Computed values

In₃GaSe₃S (No. 156), neutral Ga vacancy (VGa), 32-atom simulation cell by PBE+D3(BJ) (remark: doubtful) => net spin magnetic moment per cell 0.992 Bohr magnetons
HfO2 (P42/nmc), neutral Hf vacancy, under +3% of biaxial strain in the (001) plane, 24-atom cell by GGA-PBEsol => net spin magnetic moment per cell 4 Bohr magnetons, highest spin magnetic moment among all atomic sites 0.567 Bohr magnetons
ZrO₂ (No. 137), neutral Zr vacancy (VZr), 24-atom simulation cell by LAK => net spin magnetic moment per cell 4 Bohr magnetons, highest spin magnetic moment among all atomic sites 0.677 Bohr magnetons
WMoSeTe3 (P3m1), neutral Se-on-Mo antisite, 24-atom cell by GGA-PBE => net spin magnetic moment per cell 0.000 Bohr magnetons, highest spin magnetic moment among all atomic sites 0.000 Bohr magnetons
sulvanite-type Cu₃NbSe₄, substitutional Re on the Nb site (ReNb), 1 in every 4 substituted by GGA-PBEsol => net spin magnetic moment per cell 2 Bohr magnetons, highest spin magnetic moment among all atomic sites 0.978 Bohr magnetons
1T-SnS₂, substitutional Sb on the Sn site (SbSn), biaxial ε∥ = -2.4% on (0001), doping level 1/9 by vdW-DF-C09 (remark: doubtful) => net spin magnetic moment per cell 0.007 Bohr magnetons, highest spin magnetic moment among all atomic sites 0.001 Bohr magnetons
4H-ZnS (No. 186), substitutional P on the S site (PS) (site 1 of 2), 1 in every 16 substituted by GGA-PBEsol (remark: doubtful: the moment doesn't fit the electron count, so bands are partly filled on this k-mesh) => net spin magnetic moment per cell 0.555 Bohr magnetons, highest spin magnetic moment among all atomic sites 0.121 Bohr magnetons
Sc4SSe3Te2, As substituting for Te in a sheet, 1 in 4 by GGA-PBE (remark: doubtful) => net spin magnetic moment per cell 0.109 Bohr magnetons, highest spin magnetic moment among all atomic sites 0.018 Bohr magnetons